DFT results

When a C atom (in a molecule with no bond to the surface; bonded to 3 H and C; one of 4 alike) of intact adsorbed SiH3(NiPr2) on α-cristobalite SiO2(101) with 4.9 single silanols per nm² (coverage 0.61 per nm²) is calculated with PBEsol ΔSCF on r2SCAN+rVV10 geometries (remark: its lab check passed, but had no case like this), the C 1s XPS peak position on a binding-energy scale zeroed at the adsorbate-free surface's vacuum level and calibrated with one measured line is 290.27 eV.
When a C atom (in C7H9; bonded to H and 2 C, and to Ru of the surface; C-C 1.43 to 1.45 Å, C-surface Ru 2.23 Å; one of 3 alike) of the adsorbed product of the step Ru(EtCp)2 → Ru(EtCp)* + EtCp* on Ru(0001)-(2×2) with 0.25 ML of O in hcp sites (surface concentration Γ = 0.99 nm⁻²) is calculated with RPBE ΔSCF on r2SCAN+rVV10 geometries (remark: its lab check passed, but had no case like this; the product may have lower forms), the Fermi-referenced C 1s XPS binding energy calibrated to a single measured peak is 284.11 eV.
We ran r2SCAN ΔSCF on r2SCAN+rVV10 geometries on a C atom (in C3H9Si; bonded to 3 H and Si; one of 3 alike) of reacted SiMe3Cl (split into C3H9Si (on N) and Cl (on Hf)) on aminated m-HfO2(001) surface with bridging NH2 and bridging OH coverages of 3.8 and 3.8 nm⁻², respectively (surface concentration Γ = 0.95 nm⁻²) (remark: its lab check passed, but had no case like this; the surface is metastable, as it has a lower form; other products may be lower) and found that its C 1s XPS peak position on a binding-energy scale zeroed at the adsorbate-free surface's vacuum level and calibrated with one measured line is 289.07 eV.
When a C atom (bonded to 2 O, and to 2 Mo of the surface) of intact adsorbed CO2 on O-covered Mo(110) (0.50 ML, threefold sites, 2×1) (surface concentration Γ = 0.89 nm⁻²) is calculated with PBEsol ΔSCF on r2SCAN+rVV10 geometries, the Fermi-referenced C 1s XPS binding energy calibrated to a single measured peak is 286.19 eV.